crystal	symmetry	method	Poisson's ratio (Hill average)	longitudinal speed of sound in a polycrystal [km/s]	transverse speed of sound in a polycrystal [km/s]	elastic Debye temperature [K]
cubic ordered Cd$_{0.25}$Zn$_{0.75}$Te	P$\bar{4}$3m	DFT (PBEsol)	0.313	3.601	1.878	202.6